Simulation summary

With r2SCAN+U, we obtain for VSb2F8 in #15 an electrons per atom (filled shells, V 3d) of 3.4, a band centre from the valence band top (filled shells, V 3d) of -0.71 eV, an electrons per atom (filled shells, Sb 5s) of 1.7, a band centre from the valence band top (filled shells, Sb 5s) of -7.90 eV, an electrons per atom (filled shells, Sb 5p) of 1.1 and a band centre from the valence band top (filled shells, Sb 5p) of -6.49 eV.

With r²SCAN, we obtain for MgIrPdGa in #47 an electrons per atom (filled shells, Ga 4p) of 2.4 and a band centre from the Fermi level (filled shells, Ga 4p) of -4.38 eV.